Hf-Cu-Sn compound HfCuSn (space group P4/nmm), substitutional Mn impurity at the Hf site, sublattice concentration 1/8
functional: DFT (PBEsol)
lattice constant a: 4.047 Å
lattice constant c: 6.637 Å
mean distance from the doped site to its 9 nearest neighbours: 2.875 Å
change in volume per atom: -0.403 %

lanthanum copper zirconium nitride (LaCuZr2N4) (space group P21/m)
functional: r2SCAN meta-GGA
lattice constant a: 3.330 Å
lattice constant b: 11.24 Å
lattice constant c: 5.763 Å

RhZn2Ga (space group P4/mmm), Cu substituting for Rh, 1 in 8
functional: r2SCAN meta-GGA
lattice constant a: 3.765 Å
lattice constant c: 3.878 Å
mean distance from the doped site to its 12 nearest neighbours: 2.708 Å
change in volume per atom: 0.116 %

Ag-Cu compound Ag3Cu4 (space group R-3m), substitutional Mg impurity at the Ag site (next to 12 Ag), Mg doping level: 16.7%
functional: r2SCAN meta-GGA
lattice constant a: 2.770 Å
lattice constant c: 44.99 Å
mean distance from the doped site to its 12 nearest neighbours: 2.835 Å
change in volume per atom: 0.677 %

Ga4N3P (space group I-42m), substitutional C impurity at the N site (site 2 of 2), C doping level: 16.7%
functional: r2SCAN meta-GGA
lattice constant a: 4.722 Å
lattice constant c: 9.649 Å
mean distance from the doped site to its 4 nearest neighbours: 2.001 Å
change in volume per atom: 0.822 %

Mg-La-Pt-Pd compound Mg4La2PtPd (space group Amm2), substitutional Y impurity at the La site (next to 10 Mg and 3 Pd), sublattice concentration 1/6
functional: r2SCAN meta-GGA
lattice constant a: 8.337 Å
lattice constant b: 4.288 Å
lattice constant c: 10.44 Å
mean distance from the doped site to its 13 nearest neighbours: 3.345 Å
change in volume per atom: -1.207 %

ruthenium boride (Ru2B3) (space group P63/mmc), substitutional Hf impurity at the Ru site, sublattice concentration 1/16
functional: r2SCAN meta-GGA
lattice constant a: 2.908 Å
lattice constant c: 12.98 Å
mean distance from the doped site to its 7 nearest neighbours: 2.304 Å
change in volume per atom: 1.604 %

Mn-Fe-Ni compound MnFe3Ni2 (space group P4mm), substitutional Pt impurity at the Ni site (next to 6 Fe, 4 Mn and 4 Ni), Pt doping level: 25%
functional: DFT (PBEsol)
lattice constant a: 2.837 Å
lattice constant c: 8.784 Å
mean distance from the doped site to its 14 nearest neighbours: 2.698 Å
change in volume per atom: 4.041 %

ordered Ge0.625Si0.375 (space group P-4m2)
functional: r2SCAN meta-GGA
lattice constant a: 3.948 Å
lattice constant c: 11.14 Å

Cs4HClBr2 (space group P2/m)
functional: r2SCAN meta-GGA
lattice constant a: 8.625 Å
lattice constant b: 4.981 Å
lattice constant c: 8.649 Å

indium rhodium fluoride (InRhF6) (space group R-3), substitutional Co impurity at the Rh site, sublattice concentration 1/4
functional: r2SCAN meta-GGA
lattice constant a: 5.050 Å
lattice constant c: 14.15 Å
mean distance from the doped site to its 6 nearest neighbours: 1.937 Å
change in volume per atom: -0.079 %

ordered Cd0.25Hg0.75S (space group I-42m), substitutional In impurity at the Cd site, sublattice concentration 1/4
functional: r2SCAN meta-GGA
lattice constant a: 5.946 Å
lattice constant c: 11.88 Å
mean distance from the doped site to its 4 nearest neighbours: 2.509 Å
change in volume per atom: 0.997 %

CsCl-type NpAs (space group Pm-3m)
functional: DFT (PBEsol)
lattice constant a: 3.433 Å
density: 12.80 g/cm³
mean distance to the nearest neighbour: 2.973 Å
shortest distance between two atoms: 2.973 Å

Sb2SSeI2 (space group Pm)
functional: rVV10
lattice constant a: 6.459 Å
lattice constant b: 4.176 Å
lattice constant c: 7.598 Å

WMo3S3Se5 (space group P1)
functional: HSE06+D3
lattice constant a: 26.42 Å
lattice constant b: 3.217 Å
lattice constant c: 5.566 Å

Sn2CdSeTe2 (space group C2)
functional: DFT (PBEsol)
lattice constant a: 7.463 Å
lattice constant b: 12.82 Å
lattice constant c: 4.319 Å
density: 6.741 g/cm³
mean distance to the nearest neighbour: 2.976 Å
mean distance from Cd to its 6 nearest neighbours: 2.988 Å

Hg3Zn2SeTe4 (space group Imm2)
functional: HSE06 hybrid DFT
lattice constant a: 4.454 Å
lattice constant b: 4.468 Å
lattice constant c: 31.59 Å
density: 6.982 g/cm³
mean distance to the nearest neighbour: 2.695 Å
shortest distance between two atoms: 2.554 Å

Pt-Cu-Al compound Pt3CuAl2 (space group P4/mmm), substitutional Ag impurity at the Cu site, sublattice concentration 1/4
functional: r2SCAN meta-GGA
lattice constant a: 2.849 Å
lattice constant c: 10.55 Å
mean distance from the doped site to its 12 nearest neighbours: 2.802 Å
change in volume per atom: 1.917 %

PtSTe (space group C2/m)
functional: r²SCAN+D3(BJ)
lattice constant a: 11.99 Å
lattice constant b: 3.814 Å
lattice constant c: 6.566 Å

lanthanum palladium silicide (La3Pd5Si) (space group C2/m), substitutional Ni impurity at the Pd site (12-fold site), sublattice concentration 1/20
functional: r2SCAN meta-GGA
lattice constant a: 10.67 Å
lattice constant b: 13.21 Å
lattice constant c: 7.473 Å
mean distance from the doped site to its 2 nearest neighbours: 2.315 Å
change in volume per atom: -0.651 %

Cu2ZnSiO4 (space group C2/m)
functional: HSE06 hybrid DFT
lattice constant a: 11.35 Å
lattice constant b: 2.829 Å
lattice constant c: 5.247 Å
density: 5.666 g/cm³
mean distance to the nearest neighbour: 1.838 Å
β of the conventional cell: 97.97 °

RaSrNiWO6 (space group F-43m)
functional: r2SCAN meta-GGA
remark: not the ground state
lattice constant a: 8.048 Å

Si4CGe3 (space group Pmm2), substitutional B impurity at the C site, sublattice concentration 1/4
functional: r2SCAN meta-GGA
lattice constant a: 3.687 Å
lattice constant b: 7.467 Å
lattice constant c: 5.285 Å
mean distance from the doped site to its 4 nearest neighbours: 2.088 Å
change in volume per atom: 0.964 %

Ba2ZnAsSb (space group P21/m)
functional: r2SCAN meta-GGA
lattice constant a: 7.892 Å
lattice constant b: 4.635 Å
lattice constant c: 10.08 Å

Rh-Cu-Al compound RhCu3Al6 (space group P3m1)
functional: r2SCAN meta-GGA
lattice constant a: 4.137 Å
lattice constant c: 9.979 Å

PH4I (space group P4/nmm)
functional: r²SCAN+D3(BJ)
lattice constant a: 6.257 Å
lattice constant c: 4.626 Å
experiment: a = 6.35, c = 4.63 Å (B25)

tantalum tungsten nitride (TaW3N4) (space group P-6m2), substitutional S impurity at the N site (next to 3 Ta and 3 W), sublattice concentration 1/16
functional: r2SCAN meta-GGA
lattice constant a: 2.905 Å
lattice constant c: 11.65 Å
mean distance from the doped site to its 6 nearest neighbours: 2.357 Å
change in volume per atom: 3.063 %

TaSn3SSe7 (space group Pm)
functional: r²SCAN+D3(BJ)
lattice constant a: 6.166 Å
lattice constant b: 3.714 Å
lattice constant c: 13.38 Å
β of the conventional cell: 90.47 °

strontium platinum germanide (Sr3Pt4Ge2) (space group C2/m), substitutional K impurity at the Sr site (12-fold site), sublattice concentration 1/9
functional: r2SCAN meta-GGA
lattice constant a: 11.60 Å
lattice constant b: 4.290 Å
lattice constant c: 9.108 Å
mean distance from the doped site to its 12 nearest neighbours: 3.462 Å
change in volume per atom: 0.680 %

Cu3Au-type Ni3Sn, substitutional vanadium impurity at the Ni site, sublattice concentration 1/24
functional: r2SCAN meta-GGA
lattice constant a: 3.704 Å
mean distance from the doped site to its 12 nearest neighbours: 2.638 Å
change in volume per atom: 1.291 %

silver mercury aluminum telluride (AgHg2AlTe4) (space group I-42m), substitutional Au impurity at the Hg site, sublattice concentration 1/8
functional: r2SCAN meta-GGA
lattice constant a: 6.457 Å
lattice constant c: 12.54 Å
mean distance from the doped site to its 4 nearest neighbours: 2.732 Å
change in volume per atom: -1.159 %

SnGe15 (space group Cm)
functional: r2SCAN meta-GGA
lattice constant a: 7.027 Å
lattice constant b: 4.057 Å
lattice constant c: 26.59 Å